First-principles data

| Compound | Space group | Functional | Remark | ΔHf [eV per atom] |
|---|---|---|---|---|
| Ti3Cu | P4/mmm, No. 123 | r2SCAN | - | -0.06 |
| AlB2-type YB2 | P6/mmm | RPA@r2SCAN | - | -0.65 |
| Ti2Te | P63/mmc, No. 194 | r2SCAN+SOC | - | -0.33 |
| NaLa2TaS6 | P21/c | AM05 | doubtful: it includes the strain energy of another functional's geometry | -1.64 |
| ordered In0.5Al0.5P0.75Sb0.25 | R3m, No. 160 | r2SCAN+rVV10 | doubtful: it includes the strain energy of another functional's geometry | -0.39 |
| Li2TlGaTe4 | I-4, No. 82 | r2SCAN+D4 | doubtful: it includes the strain energy of another functional's geometry | -0.63 |
| Ba2TaS2Se2 | I4/mmm, No. 139 | TPSS | - | -1.69 |
| Sc4HfAg | P4/mmm, No. 123 | r2SCAN+rVV10 | - | -0.03 |
| ordered Sr0.75Ba0.25O | Pm-3m, No. 221 | SevenNet-0 (machine-learned potential) | - | -2.67 |
| Sn3S3Se2Te | P3m1 | rVV10 | - | -0.33 |
| EuLa2Ga3 | P4/mmm, No. 123 | r2SCAN | - | -0.59 |
| CN2OS2 | P212121, No. 19 | LDA | doubtful: it includes the strain energy of another functional's geometry | 0.04 |